Simulation summary

Ag2 Al1 Ba1 [P6_3/mmc], (10-10) face, thickness t = 4.0 Å / DFT (PBEsol) / theoretical electronic band gap 0.00 eV
La2 Ni1 Y1 [Pnma], (001) face, thickness t = 9.4 Å / HISS / theoretical electronic band gap 0.00 eV
Cu1 In1 Se3 Sr1 [P2_1/m], (010) face, thickness t = 8.1 Å / DFT (PBEsol) / theoretical electronic band gap 1.23 eV
Au1 Nb8 [I4/mmm], (110) face, thickness t = 6.8 Å / hybrid DFT (HSE06) / theoretical electronic band gap 0.00 eV
BeTl2GeTe4 [I-42m], (001) surface, 16.4 Å film / HSEsol / theoretical electronic band gap 0.74 eV
Au2 Se4 Sn1 Sr1 [I222], (100) face, thickness t = 10.2 Å / DFT (PBEsol) / theoretical electronic band gap 0.00 eV
RuB, (10-10) film, about 12 Å thick, with C for the outermost B / DFT (r2SCAN) / theoretical electronic band gap 0.00 eV
Ga1 I4 Na3 [I4/mmm], (100) face, thickness t = 12.8 Å / HSE12 / theoretical electronic band gap 3.49 eV